Calculated properties

Calculations on orthorhombic AuCs₂ (Cmcm, No. 63) with r2SCAN, from the optical spectrum yield a plasma frequency ω_p of the free electrons of 2.01 eV.
Calculations on orthorhombic AlCuLi (Imma, No. 74) with r2SCAN, from the optical spectrum yield a plasma frequency ω_p of the free electrons of 5.38 eV.
With r2SCAN+rVV10, from the optical spectrum, we obtain for Tl3Ag2Te6 (I4/mmm) a plasma frequency ω_p of the free electrons of 5.56 eV.
With r2SCAN, from the optical spectrum, we obtain for tetragonal Bi₃YLa₂Te₂ (I4/mmm, No. 139) (wavelength: 633, thickness: 10) a plasma frequency ω_p of the free electrons of 4.47 eV.
Calculations on tetragonal HfSiTe (P4/nmm, No. 129) with r2SCAN, from the optical spectrum yield a plasma frequency ω_p of the free electrons of 3.69 eV.
With r2SCAN, from the optical spectrum, we obtain for orthorhombic CaBC₅ (Amm2, No. 38) a plasma frequency ω_p of the free electrons of 4.44 eV.
Calculations on nisbite (NiSb₂) with r2SCAN, from the optical spectrum yield a plasma frequency ω_p of the free electrons of 4.90 eV.
Calculations on tetragonal InAuMg (P4₂/mmc, No. 131) with r2SCAN, from the optical spectrum yield a plasma frequency ω_p of the free electrons of 7.09 eV.
Calculations on Pd2AlGe (Fm-3m) with r2SCAN, from the optical spectrum yield a plasma frequency ω_p of the free electrons of 6.33 eV.
With r2SCAN+rVV10, from the optical spectrum, we obtain for tetragonal CuYSb₂ (P4/nmm, No. 129) a plasma frequency ω_p of the free electrons of 5.02 eV.
With r2SCAN+rVV10, from the optical spectrum, we obtain for Hg2NbS2 (Cmc21) a plasma frequency ω_p of the free electrons of 3.48 eV.
Calculations on trigonal NbSbSeS (P3m1, No. 156) (wavelength: 633, thickness: 10) with r2SCAN, from the optical spectrum yield a plasma frequency ω_p of the free electrons of 5.10 eV.
Calculations on Ti2SnSb3 (Fmm2) with r2SCAN, from the optical spectrum yield a plasma frequency ω_p of the free electrons of 3.32 eV.
Calculations on tetragonal In₅MgLi (P4/mmm, No. 123) with r2SCAN, from the optical spectrum yield a plasma frequency ω_p of the free electrons of 7.58 eV.
With r2SCAN, from the optical spectrum, we obtain for tetragonal GaPtGe (P4/nmm, No. 129) a plasma frequency ω_p of the free electrons of 6.42 eV.
With r2SCAN, from the optical spectrum, we obtain for monoclinic Ga₃MgBa₂ (Cm, No. 8) a plasma frequency ω_p of the free electrons of 2.85 eV.
With r2SCAN, from the optical spectrum, we obtain for cubic AuTcSc₂ (Fm-3m, No. 225) (wavelength: 633, thickness: 10) a plasma frequency ω_p of the free electrons of 4.12 eV.
Calculations on In4NbMoS4 (P-6m2) with r2SCAN, from the optical spectrum yield a plasma frequency ω_p of the free electrons of 5.60 eV.
Calculations on cubic Cd₂MgLi (Fm-3m, No. 225) with r2SCAN, from the optical spectrum yield a plasma frequency ω_p of the free electrons of 8.04 eV.
With PBEsol, from the optical spectrum, we obtain for MgPdAs (F-43m) (wavelength: 633, thickness: 10) a plasma frequency ω_p of the free electrons of 5.86 eV.
Calculations on In3NbS2 (P-6m2) with r2SCAN+rVV10, from the optical spectrum yield a plasma frequency ω_p of the free electrons of 5.78 eV.
Calculations on V2S5 (C2/m) (wavelength: 633, thickness: 200) with PBEsol, from the optical spectrum yield a plasma frequency ω_p of the free electrons of 2.63 eV.
With r2SCAN+rVV10, from the optical spectrum, we obtain for monoclinic Ag₂Ca₃NaO₆ (Cm, No. 8) a plasma frequency ω_p of the free electrons of 3.10 eV.
With r2SCAN, from the optical spectrum, we obtain for trigonal Al₅Ta₃C₂ (P-3m1, No. 164) a plasma frequency ω_p of the free electrons of 4.27 eV.
Calculations on SrPd2Cd2 (I4/mmm) with r2SCAN, from the optical spectrum yield a plasma frequency ω_p of the free electrons of 4.93 eV.
With r2SCAN+rVV10, from the optical spectrum, we obtain for rhombohedral CdSb₈As (R-3m, No. 166) a plasma frequency ω_p of the free electrons of 7.16 eV.
Calculations on Pt3Al5Si (C2/c) with r2SCAN, from the optical spectrum yield a plasma frequency ω_p of the free electrons of 5.87 eV.
With r2SCAN+rVV10, from the optical spectrum, we obtain for 1H-AlCaSi (P-6m2, No. 187) a plasma frequency ω_p of the free electrons of 4.37 eV.
With PBEsol, from the optical spectrum, we obtain for ZrReBe (Pnma) (wavelength: 450, thickness: 10) a plasma frequency ω_p of the free electrons of 3.61 eV.
With r2SCAN, from the optical spectrum, we obtain for Mg2ZnGa2 (I4/mmm) a plasma frequency ω_p of the free electrons of 8.13 eV.
With r2SCAN, from the optical spectrum, we obtain for B19 CdAu (wavelength: 633, thickness: 10) a plasma frequency ω_p of the free electrons of 8.87 eV.
Calculations on hexagonal PtSr₂SiC₆ (P-6m2, No. 187) (wavelength: 633, thickness: 10) with PBEsol, from the optical spectrum yield a plasma frequency ω_p of the free electrons of 4.12 eV.